Calculated properties

Within HSE06 hybrid DFT, interstitial H in amorphous Sn-Zn oxide (Sn:Zn = 1:1) (mean over 5 sites with 1 Sn around the site, Fermi level at the conduction band minimum, against ½H2) (remark: a learned potential made the glass; not checked against measurements) is found to have a ΔE_f for q = -1, considering only hydridic H for q = -1 of 1.25 eV. interstitial F in a non-crystalline In-Ga-Zn mixed oxide (In:Ga:Zn = 1:4:1 by moles of metal) (site where it relaxes to a fluoride ion in the -1 charge state, F coordinated to Ga (1.88 Å) and In (2.18 Å), Fermi level at the CBM, relative to ½F2) was studied in HISS (remark: a learned potential made the glass; not checked against measurements; one site in one model), where its defect formation energy E^f[X^q] for q = -1 equals -4.46 eV. SiH2I adsorbed on Si-terminated CoSi2(111) precovered with 2.7 Me-amd per nm² (1.49 nm² cell, Me-amd: N,N'-dimethylacetamidinate) was studied in rev-vdW-DF2 (remark: this method missed its lab check on clean surfaces; an adsorbed state may be short-lived; the layer has a lower arrangement that the search missed), where its formation energy referenced to gas-phase SiH4, HI and H2 equals -1.98 eV. atomic H adsorbed on Al/Sc-terminated Al3Sc(111) precovered with 2.5 acac per nm² (2.03 nm² cell, acac: acetylacetonate) was studied in rev-vdW-DF2 (remark: this method missed its lab check on clean surfaces), where its E_form (ref. H2(g)) equals -0.30 eV. Within HSE06 hybrid DFT, an interstitial O atom near the interface of a SiO2 layer on Si(110) (depth 4.8 Å in amorphous SiO2 measured from interface 1, 2 Si bonds in the 0 charge state, 2 Si bonds in the -2 charge state, E_F at VBM(Si), chemical potential from isolated O2) (remark: one site in one model; the defect moves or rebonds away from this site; not converged with the cell's size; its depth differs with its charge; not checked against measurements) is found to have an E^f (q = -2) of 1.45 eV. SiHN(C(CH3)(NCH3))(CH3) on Ni/Si-terminated NiSi (010) in the b < a < c axis setting was studied in optB88-vdW//rev-vdW-DF2 (remark: the same calculation in rev-vdW-DF2 missed its lab check), where its formation energy ΔE_f with respect to gaseous CH4, NH3, SiH4 and H2 equals 1.90 eV. SiH3SiHSiH3_ad on the Si-terminated (112) facet of tetragonal WSi2 in the presence of 14.5 preadsorbed silicon atoms per nm² (supercell area of 1.24 nm²) was studied in optB88-vdW//rev-vdW-DF2 (remark: the same calculation in rev-vdW-DF2 missed its lab check on clean surfaces; an adsorbed state may be short-lived; the search may have missed a lower arrangement of the layer), where its E_f (vs. SiH4(g), H2(g)) equals -1.21 eV and its shift in adsorption energy vs. the clean surface (positive if weaker) equals -0.05 eV. Within HSE06 hybrid DFT, interstitial O near the interface of SiO2 on the polar faces of Al0.25Ga0.75N (0.5 Å into the amorphous SiO2 from interface 2, the N face, (000-1), of Al0.25Ga0.75N against SiO2, bonded to 2 Si at charge 0, bonded to 1 Ga + 1 Si at charge -2, Fermi level at the VBM of Al0.25Ga0.75N, against O2 molecules) (remark: one site in one model; the defect moves or rebonds away from this site; not checked against measurements) is found to have an E^f (q = 0) of -0.55 eV.